| formula | symmetry | theory | result | lab value |
|---|---|---|---|---|
| Nb<sub>3</sub>GeH | P4<sub>2</sub>/mmc, no. 131 | r²SCAN | calculated density 8.21 g/cm3; decomposition energy ΔE<sub>d</sub> (compound minus competing phases) 74 meV per atom; E<sub>coh</sub> 5.45 eV/atom; N(E<sub>F</sub>) 0.28 per eV per atom | - |
| NaMo<sub>3</sub>S<sub>3</sub> | C2/m, no. 12 | r²SCAN+rVV10 | calculated density 4.79 g/cm3; decomposition energy ΔE<sub>d</sub> (compound minus competing phases) 39 meV per atom; E<sub>coh</sub> 4.88 eV/atom; N(E<sub>F</sub>) 0.05 per eV per atom | - |
| Po<sub>2</sub>O<sub>3</sub>(CO<sub>3</sub>) | Cmc2<sub>1</sub>, no. 36 | r²SCAN+rVV10 | calculated density 6.97 g/cm3; decomposition energy ΔE<sub>d</sub> (compound minus competing phases) 34 meV per atom; E<sub>coh</sub> 4.50 eV/atom | - |
| PNS | I2<sub>1</sub>2<sub>1</sub>2<sub>1</sub>, no. 24 | r²SCAN+rVV10 | calculated density 2.54 g/cm3; decomposition energy ΔE<sub>d</sub> (compound minus competing phases) 114 meV per atom; E<sub>coh</sub> 4.04 eV/atom | - |
| AgRh(CO3)2 | P63/m | r²SCAN+D4 | calculated density 5.07 g/cm3; decomposition energy ΔE<sub>d</sub> (compound minus competing phases) -3 meV per atom | - |
| Sb<sub>2</sub>S<sub>3</sub> | Fdd2, no. 43 | r²SCAN | calculated density 3.75 g/cm3; decomposition energy ΔE<sub>d</sub> (compound minus competing phases) 24 meV per atom; E<sub>coh</sub> 3.07 eV/atom | Sb2S3 (Pnma): density 4.6 g/cm³ (293 K), cohesive energy 3.12 eV per atom (heats of formation) |
| SbBO4 | I-4 | r²SCAN | calculated density 4.13 g/cm3; decomposition energy ΔE<sub>d</sub> (compound minus competing phases) 151 meV per atom; E<sub>coh</sub> 5.08 eV/atom | - |
| Cs<sub>2</sub>HgF<sub>4</sub> | I4/mmm, no. 139 | r²SCAN | calculated density 5.75 g/cm3; decomposition energy ΔE<sub>d</sub> (compound minus competing phases) -8 meV per atom; E<sub>coh</sub> 3.17 eV/atom | - |